GGA-PBEsol run on CdTeMoO₆, 2D slab, -1.5% uniaxial strain in its plane, at right angles to a shortest lattice vector finished: VBM depth below vacuum = 8.0 eV
r²SCAN run on Sb₂SeTe₂, 2D slab, +1% uniaxial strain along a shortest lattice vector finished: VBM depth below vacuum = 5.2 eV